Calculated properties

crystal & space group & system & functional & remark & result \\
\hline
WFe$_{3}$ & Immm & - & r2SCAN + SOC & - & orbital moments (spins along c, W) 0.053 μB; orbital moments (spins along a, W) 0.011 μB \\
Cu2HgGeSe2S2 & C2 & - & r2SCAN meta-GGA & - & rms displacement at 298 K (Ge, a) 0.091 Å; rms displacement at 298 K (Ge, b) 0.093 Å; rms displacement at 298 K (Ge, c) 0.093 Å; rms displacement at 298 K (Se, a) 0.107 Å; rms displacement at 298 K (Se, b) 0.103 Å; rms displacement at 298 K (Se, c) 0.101 Å \\
orthorhombic Ni$_{2}$Si(101)/low-pressure Mg$_{3}$BN$_{3}$(10$\bar{1}$2) interface & - & - & r2SCAN+rVV10 & this method failed a lab check: work of separation & work of separation 1.87 J/m² \\
IrGaAl & Pnma & - & r2SCAN meta-GGA & - & field gradient Vzz (Ir) -20.6 ×10²¹ V/m²; field gradient's asymmetry (Ir) 0.05; quadrupole coupling size (Ir) 406 MHz; highest NQR line (Ir) 203 MHz \\
a-ZrSiO (atomic ratio Zr:Si:O = 16.7:16.7:66.7) & - & interstitial silver atom (Ag$_{\mathrm{i}}$) & HSE06 hybrid DFT & this method missed its lab check; a learned potential made the glass; only 2 of 6 sites gave a value & standard deviation over sites of the vertical level above valence band (charge +3 to +2) 1.70 eV \\
BaAu$_{6}$Si & R$\bar{3}$m & - & r2SCAN meta-GGA & - & quadrupole coupling size (Au) 207 MHz; highest NQR line (Au) 109 MHz \\
Mg$_{2}$VPd$_{9}$ & P4/mmm & - & r2SCAN + SOC & - & magnetic anisotropy constant -0.046 MJ/m³; magnetic anisotropy energy -0.052 meV per magnetic atom \\
Ta4Cr3Fe & Pmmm & - & r2SCAN meta-GGA & - & mean spins with what they induce (Fe) 0.81 μB \\
MgZn$_{2}$WO$_{6}$ & R3 & - & r2SCAN meta-GGA & - & hole Frohlich coupling 3.84; hole polaron binding 278 meV; hole polaron mass 6.6 m_e \\
Ta$_{2}$Co$_{2}$RuIrZn$_{2}$ & P$\bar{4}$m2 & - & r2SCAN + SOC & - & orbital moments (spins along c, Ta) 0.013 μB; orbital moments (spins along c, Ir) 0.036 μB; orbital moments (spins along a, Ru) 0.011 μB; orbital moments (spins along a, Ir) 0.015 μB \\
LiMnPO4 & Pnma & - & r2SCAN + SOC & - & orbital moments (spins along a, Mn) 0.002 μB; orbital moments (spins along c, Mn) 0.002 μB \\
ordered Hf$_{0.5}$Ti$_{0.5}$Fe$_{2}$ & P$\bar{3}$m1 & - & r2SCAN + SOC & - & orbital moments (spins along c, Hf) -0.044 μB; orbital moments (spins along a, Hf) -0.037 μB; orbital moments (spins along a, Ti) -0.024 μB \\